Calculated properties

## w-AlN:Sb with Sb at 25% of cation sites, single-domain, fully relaxed Al₃₆Sb₁₂N₄₈ supercell, one special quasi-random structure
r²SCAN+rVV10 results
remark: not checked against measurements
stress-form piezoelectric constant (e33): 0.17 C/m2
stress-form piezoelectric constant (e31): 0.30 C/m2
stress-form piezoelectric constant (e15): -0.19 C/m2
effective thin-film piezoelectric coefficient e31,f: 0.24 C/m2

## silicon, complex of a H interstitial and a Fe interstitial, charge +2, Cs symmetry, local vibrational mode: the only one found about its light atoms, an asymmetric Si-H-Si stretch
PBEsol at r²SCAN's lattice results
remark: further local modes may be missing; rough, as the stretch pulls hard on its neighbours
ω_harm (64-site cell, 1 k-point): 1936 cm⁻¹

## reaction Si(OH)F₂-OSiH₃ + CH3COOH (aq, Si-O cleavage, SiO₂ cluster model), microsolvated by 3 extra waters, 1 mol/L etchant, associative route
ωB97M-V/C-PCM//B3LYP-D4 results
remark: this method missed its lab check; in ωB97M-V/SMD it lies below a neighboring minimum, so is no barrier from that side
ΔG of TS1 for Si-O bond formation at 25 °C with respect to the separate reactants: 36.2 kJ mol⁻¹

## wurtzite GaN co-doped with Ca (8.33% of cation sites) and Hf (8.33% of cation sites), (0001) thin film under +2% biaxial strain, one quasirandom Ga₄₀Ca₄Hf₄N₄₈ supercell
r2SCAN meta-GGA results
remark: not checked against measurements
cell parameter a: 3.335 Å
c: 5.161 Å